Cl1 K1; DFT-r2SCAN; Hill-averaged shear modulus GH 10.40 GPa; polycrystalline Young's modulus (Hill) 26.42 GPa; elastic stiffness constant C11 45.92 GPa; elastic stiffness constant C12 5.77 GPa; elastic stiffness constant C44 6.48 GPa; ν (Hill average) 0.270 [experimental value: shear modulus 10 GPa, Young's modulus 24 GPa (298 K, forged single crystal), C11 40.5 GPa (298 K, isothermal), C12 7.04 GPa (single crystal, 298 K), C44 6.31 GPa (cubic, single crystal, 298 K), Poisson's ratio 0.278 (rock salt, 295 K, Hill average from single-crystal elastic constants, ultrasonic pulse)]
triclinic Ag2 Au5 In6 Sb2 [#1], neutral In on the Sb site (4-fold site), calculated in a cell of 30 atoms; DFT-PBEsol; mean outward relaxation of the nearest neighbours around the defect -0.005 Å; largest atomic shift in the host crystal 0.063 Å
rhombohedral ordered Zr0.75Ti0.25Se2 [#166]; rVV10; electronic DOS in a window of about ±0.4 eV centered on the Fermi energy 0.200 states/eV per atom; Hill-averaged shear modulus GH 13.80 GPa; polycrystalline Young's modulus (Hill) 36.42 GPa; elastic stiffness constant C11 100.5 GPa; elastic stiffness constant C12 23.80 GPa; elastic stiffness constant C13 12.45 GPa
trigonal C1 Si6 V10 [#162], substitutional Nb impurity at the vanadium site (site 3 of 3), 1 out of 20; vdW-DF2 (remark: doubtful: it includes the strain energy of another functional's geometry); substitution energy E_sub -0.19 eV